The (110) surface of Mg2Cr2O7 (space group C2/m) (4.9 Å film) was studied in HSEsol (remark: doubtful: it includes the strain energy of another functional's geometry), where its specific surface energy equals 0.61 J/m^2.
The (100) surface of La4SnSe3 (space group I4/mmm) (9.2 Å film) was studied in DFT (PBEsol), where its specific surface energy equals 0.58 J/m^2.
Within MS-PBEl, a (001) slab of cubic Ba2P (space group Fd-3m) (13.1 Å thick) (remark: doubtful: it includes the strain energy of another functional's geometry) is found to have a specific surface energy of 0.27 J/m^2.
Within MS-B86bl, a (010) slab of orthorhombic MgOsO4 (space group Cmmm) (6.5 Å thick) is found to have a specific surface energy of 0.52 J/m^2.
The (100) surface of Bi2O2S (space group Pnnm) (3.8 Å film) was studied in r2SCAN+rVV10, where its specific surface energy equals 0.56 J/m^2.
Within HSEsol, the (100) surface of Zr3CoSi2 (space group Pnma) (10.5 Å film) (remark: doubtful: it includes the strain energy of another functional's geometry) is found to have a specific surface energy of 2.02 J/m^2.
Within DFT-LDA, a (101) slab of tetragonal TiVGe (space group P4/nmm) (9.5 Å thick) (remark: doubtful: it includes the strain energy of another functional's geometry) is found to have a specific surface energy of 2.92 J/m^2.
A (100) slab of melilite-type Ba2CuGe2O7 (12.7 Å thick) was studied in r2SCAN+rVV10, where its specific surface energy equals 1.65 J/m^2.
Within r2SCAN meta-GGA, the (10-10) surface of YbZnPb (space group P63mc) (16.3 Å film) (remark: doubtful) is found to have a specific surface energy of 1.05 J/m^2.
The (100) surface of ScRh2Si (space group I4/mmm) (4.1 Å film) was studied in PET-OMAD-S (machine-learned potential), where its specific surface energy equals 1.40 J/m^2.
Within HSEsol, a (001) slab of tetragonal CaMn4Ge6 (space group I-42m) (13.1 Å thick) (remark: doubtful: it includes the strain energy of another functional's geometry) is found to have a specific surface energy of 0.97 J/m^2.
A (100) slab of monoclinic Sr2Ag2Ga (space group C2/c) (10.0 Å thick) was studied in PET-OMAD-S (machine-learned potential), where its specific surface energy equals 0.52 J/m^2.
Within r2SCAN meta-GGA, the (110) surface of Zr5Ru (space group P4/mmm) (9.2 Å film) is found to have a specific surface energy of 1.62 J/m^2.
Within EAM (force field), a (110) slab of monoclinic TaW5 (space group C2/m) (12.0 Å thick) is found to have a specific surface energy of 2.88 J/m^2.
A (100) slab of orthorhombic ZrNi5B2 (space group Immm) (5.1 Å thick) was studied in DFT-LDA (remark: doubtful: it includes the strain energy of another functional's geometry), where its specific surface energy equals 3.13 J/m^2.
Within r2SCAN+D3(BJ)-ATM, a (010) slab of monoclinic Cs2SrSn2Se4 (space group C2/m) (8.5 Å thick) (remark: doubtful: the cells may differ in a second way, such as a distortion that only some of them made, so their differences needn't come from the stated change) is found to have a specific surface energy of 0.38 J/m^2.